Computed values

Boltzmann equation in PET-MAD, on a structure that the potential relaxed and DFT didn't run on AlSiPN4 (space group R-3), temperature: 300, grain: 20 finished: average lattice thermal conductivity at 300 K for a grain size of 20 nm (BTE, machine-learning potential) = 8.52 W/mK
r²SCAN run on Cu3WSbTe3 (space group R3m, rhombohedral), (11-20) surface plane finished: specific surface energy = 0.56 J m-2
HSE run on laurite (ruthenium disulfide) finished: maximum phonon frequency ω_max at Γ (HSE06, no NAC) = 467 cm-1, maximum IR mode intensity calculated with HSE06 = 579 km/mol per formula unit, volume-normalised total infrared band strength at the HSE06 level = 15.87 km/mol per Å³, fraction of the total IR intensity in the strongest line (HSE06) = 83 %, ν (strongest IR line, HSE06) = 397 cm-1
a learned potential, quasi-harmonic to first order, on a structure that the potential relaxed and DFT didn't run on TaBO4 (space group I41/amd) finished: axial thermal expansivity (1/c)(dc/dT) at 300 K from an ML potential = 2.6 ppm/K
AMSET without the carriers' screening of phonons (r²SCAN's bands fitted to HSE06's, with spin-orbit coupling) run on ordered InSb0.5P0.5 (space group I-42d, tetragonal) finished: ratio of POP to total scattering rate for electrons in the pristine crystal at T = 300 K = 95 %, best-to-worst-axis S²σ ratio at 300 K from AMSET, at the electron concentration that maximizes the best-axis S²σ = 1.0, maximum n-type power factor along the best axis at 300 K (AMSET) = 8.3 μW/(cm K²), electron conductivity σ_n at 300 K (10¹⁹ electrons/cm³, AMSET) = 2080 S/cm, AMSET-calculated mobility at 300 K for an electron concentration of 10¹⁹ cm⁻³ = 1298 cm² V⁻¹ s⁻¹
Boltzmann equation in PET-MAD, on a structure that the potential relaxed and DFT didn't run on Tl2TeO6 (space group P321, trigonal), temperature: 300, grain: 50 finished: average lattice thermal conductivity at 300 K for a grain size of 50 nm (BTE, machine-learning potential) = 1.61 W/mK
r²SCAN+D4 run on CdI2-type silicon disulfide finished: bulk modulus K = 45 GPa
HSE run on K2CdGeSe4 (space group Pca2_1, orthorhombic) finished: computed bandgap energy = 2.50 eV